intermetallic Y6Zn3AlGa2 in Immm, under uniaxial strain of +2.4% in the [001] direction
functional: HISS
calculated band gap: 0.00 eV

NaTiSe2 (sodium titanium selenide) in I-4m2
functional: MACE-MPA-0 (machine-learned potential)
remark: without LO-TO splitting
highest zone-center phonon: 242 cm⁻¹

GaAlB2As4 in Cm
functional: GGA-PBEsol
remark: without LO-TO splitting
highest zone-center phonon: 624 cm⁻¹

NaSr2AcTe2Se2 in P2/m, under uniaxial strain of +3% in the [010] direction
functional: GGA-PBEsol
remark: without LO-TO splitting
highest zone-center phonon: 169 cm⁻¹

intermetallic Al2CoRh3Ni2 in Fmmm
functional: r2SCAN meta-GGA
remark: doubtful
shear modulus (Hill average): 103.2 GPa
Young's modulus (Hill average): 265.9 GPa
highest zone-centre vibration of the computed cell: 367.3 cm⁻¹
Poisson's ratio (Hill average): 0.288
longitudinal speed of sound in a polycrystal: 6.224 km/s
transverse speed of sound in a polycrystal: 3.396 km/s

RbLiCd3O4 (rubidium lithium cadmium oxide) in Cm
functional: TASK
calculated smallest direct gap: 2.054 eV

BeLi2SiTe4 in I-4
functional: PET-OMat-S (machine-learned potential)
volume: 27.9 Å³ per atom

FrRbSe4 (francium rubidium selenide) in C2/m
functional: HSE12s
remark: doubtful: it relaxed to a cell whose proportions differ from the given one's by over 8%
volume: 35.8 Å³ per atom

RbMgAs3O6 in R3
functional: PBEsol+D3
volume: 17.4 Å³ per atom

VMo3 in Fm-3m
functional: HSE06 hybrid DFT
lowest optical phonon at the zone centre (negative if imaginary): 227.6 cm⁻¹

TaNi6Cd in P4/mmm
functional: GGA-PBEsol
phonon-limited resistivity at 300 K: 17.5 μΩ cm

Pd2AsTe in P-6m2
functional: AM05
calculated band gap: 0.00 eV